Simulation summary

formula & space group & functional & remark & energy of mixing from RbHg4As3 and RbCd4As3 in the P4/mmm structure [meV/atom] \\
\hline
orthorhombic RbCd$_{3}$HgAs$_{3}$ & Pmm2, orthorhombic & LAK & doubtful: it includes the strain energy of another functional's geometry & 12.46 \\